Calculated properties

crystal & system & functional & remark & harmonic wavenumber (intensity-weighted mean) [cm-1] \\
\hline
(101) surface of α-cristobalite SiO₂ with 4.9 Q³ silanols/nm² & band of the bend of CH bonded to two C and Hf (mixed with the C-C stretch of CH bonded to two C and Hf; the 2nd highest in wavenumber of 5 such; 2 modes per cell) at the reacting site after the step O-Hf(C5H5)(NMe2)(OH)* + H2O → O-Hf(C5H5)(OH)2* + HNMe2 (earlier: HfCp(NMe2)3 binds at O-H and loses NMe2 as HNMe2, then H2O replaces the grafted group's NMe2 with OH, releasing HNMe2), supercell cross-section 1.6 nm² & rev-vdW-DF2 & such values missed their lab check in r2SCAN+rVV10; the product may have lower forms & 1053 \\